Within r2SCAN meta-GGA, Pr$_{3}$Si$_{6}$N$_{11}$ [No. 100] is found to have a conduction-band Fröhlich electron–phonon coupling constant of 1.63, a stabilisation energy of the electron polaron of 116 meV, an electron effective mass including polaronic renormalisation of 1.2 m_0, a Frohlich coupling strength for holes of 2.19, a polaron binding energy E$_{p}$ (holes) of 156 meV and a hole polaron effective mass of 2.3 m_0.

Within HSE06+SOC, electrons in Sr$_{2}$CaP$_{2}$ [No. 36] is found to have a thermopower S with 1e+18 carriers/cm³ at 900 K of -575 μV/K, a thermopower S with 1e+19 carriers/cm³ at 900 K of -379 μV/K, a thermopower S with 1e+20 carriers/cm³ at 900 K of -203 μV/K and a thermopower S with 1e+21 carriers/cm³ at 900 K of -104 μV/K.

ZnGaON [No. 26] (at a temperature of 300 K) was studied in r2SCAN meta-GGA, where its lattice thermal conductivity κ$_{L}$ of an individual 100 nm crystallite along the a axis equals 17 W m-1 K-1, its lattice contribution to the thermal conductivity along b within one grain of size 100 nm equals 13 W m-1 K-1 and its lattice thermal conductivity κ$_{L}$ of an individual 100 nm crystallite along the c axis equals 14 W m-1 K-1.

Holes in YMgTl [P-62m] was studied in r²SCAN+SOC (remark: The undoped crystal's own electrons and holes change the coefficient by 10 μV/K or more up to 10²⁰ per cm³ at 300 K, up to 10²⁰ at 600 K and up to 10²¹ at 900 K, and the second set's often at heavier doping and lower temperature too. Those values, of which some even have their sign reversed, hang on the overlap, and on giving electrons and holes the same relaxation time. r2SCAN can close a real gap. HSE06 gives these bands no gap), where its thermopower S with 1e+18 carriers/cm³ at 900 K equals -26 μV/K, its thermopower S with 1e+19 carriers/cm³ at 900 K equals -25 μV/K, its thermopower S with 1e+20 carriers/cm³ at 900 K equals -16 μV/K and its thermopower S with 1e+21 carriers/cm³ at 900 K equals 54 μV/K.

Within r²SCAN+SOC, holes in BaZrV$_{2}$O$_{8}$ [No. 164] is found to have a thermopower S with 1e+18 carriers/cm³ at 600 K of 734 μV/K, a thermopower S with 1e+19 carriers/cm³ at 600 K of 536 μV/K, a thermopower S with 1e+20 carriers/cm³ at 600 K of 340 μV/K and a thermopower S with 1e+21 carriers/cm³ at 600 K of 168 μV/K.

Within HSE06+SOC, electrons in Ba$_{2}$Bi$_{2}$O$_{2}$S$_{3}$ [No. 12] is found to have a thermopower S with 1e+18 carriers/cm³ at 900 K of -680 μV/K, a thermopower S with 1e+19 carriers/cm³ at 900 K of -481 μV/K, a thermopower S with 1e+20 carriers/cm³ at 900 K of -282 μV/K and a thermopower S with 1e+21 carriers/cm³ at 900 K of -76 μV/K.

Mg$_{3}$HfZr$_{2}$N$_{6}$ [No. 12] was studied in r2SCAN meta-GGA, where its rms displacement of Zr along the a axis at 298 K equals 0.059 angstrom, its √⟨u_b²⟩ of Zr at 298 K equals 0.052 angstrom, its rms displacement of Zr along c at 298 K equals 0.060 angstrom, its rms displacement of N along the a axis at 298 K equals 0.062 angstrom, its √⟨u_b²⟩ of N at 298 K equals 0.061 angstrom and its rms displacement of N along c at 298 K equals 0.062 angstrom.

Within r2SCAN meta-GGA, La2ScVS6 [P2_1/c] is found to have an rms displacement of V along the a axis at 298 K of 0.084 angstrom, a √⟨u_b²⟩ of V at 298 K of 0.085 angstrom, an rms displacement of V along c at 298 K of 0.080 angstrom, an rms displacement of S along the a axis at 298 K of 0.097 angstrom, a √⟨u_b²⟩ of S at 298 K of 0.092 angstrom and an rms displacement of S along c at 298 K of 0.094 angstrom.